| Compound | Case | Method | Remark | Result |
|---|---|---|---|---|
| structurally distorted (100)-oriented cubic TaN with a bare surface | surface Ta atom (bonded to 5 N, and to O of the adsorbate; 0.6 Å below the adsorbate-free surface's top heavy atom) beside intact adsorbed SiMe3(OMe), 0.65 nm⁻² coverage | RPBE ΔSCF on r2SCAN+rVV10 geometries | its lab check passed, but had no case like this; the thin slab distorts; the surface is metastable, as it has a lower form; the slab is probably too thin, so it may be 0.4 eV off; at best metastable, as a reacted form is lower | core-level Ta 4f7/2 binding-energy shift (relative to the substrate's own line) 0.00 eV |
| hydroxylated m-ZrO2(001) at a bridging OH coverage of 7.5 nm⁻² | Ta atom (in C8H24N4Ta; bonded to 4 N, and to 2 O of the surface) of the adsorbed product of the step O-H* + Ta(NMe2)5 → O-Ta(NMe2)4* + HNMe2, 0.93 nm⁻² coverage | HSE06 ΔSCF on r2SCAN+rVV10 geometries | not checked against measurements; the product may have lower forms; less sure for a transition metal in a compound | core-level Ta 4f7/2 binding-energy shift (relative to Ta bonded to 5 N in gaseous Ta(NMe2)5) 0.79 eV |
| gaseous tantalum pentabromide (TaBr5) | Ta atom (bonded to 5 Br), free gas-phase molecule | all-electron r2SCAN ΔSCF on r2SCAN+rVV10 geometries | its lab check passed, but lacked some of these elements; less sure for a transition metal in a compound | core-level Ta 4f7/2 binding-energy shift (relative to Ta bonded to 5 Cl in gaseous TaCl5) -0.65 eV |